Fe₅Pt₅Pd₂, (100) slab, ~12 Å thick, indexed on the ordered crystal's axes, outermost Fe replaced by Ni by DFT (r2SCAN) → work function 4.9 eV
chalcopyrite AgAlSe₂ in I-42d by DFT (r2SCAN) → lattice constant a 5.999 Å, lattice constant c 10.92 Å; vs measured: a = 5.956, c = 10.75 Å (chalcopyrite)
Cd₅HgS₄Se₂ in P3m1, neutral vacancy on the Cd sublattice (V_Cd) (site 4 of 5), 36-atom supercell, referenced to the pure elements by DFT (r2SCAN) → formation energy 4.5 eV
Sr₂SnSe₄ in Ama2, Cl at the Se position (Cl_Se) (4-fold site), sublattice concentration 1/16 by hybrid DFT (HSE06) (remark: doubtful: it includes the strain energy of another functional's geometry) → substitution energy -0.1 eV
Ca₂MnI₆ in P-31m, isolated sheet, thickness 1 layer by r²SCAN+rVV10 → largest spin moment on one atom 4.656 μB
Ta4Ti3C7 in R3m by r²SCAN+SOC → density of states within about 0.4 eV of the Fermi level 0.277 states/eV per atom
HfZrRuRh in F-43m by PBEsol+DMFT → largest lasting moment of a d shell in the paramagnet 0.111 μB, largest instantaneous moment of a d shell 1.475 μB
ordered Hf₀.₈Zr₀.₂SSe in Cm by rVV10 → bulk modulus 37 GPa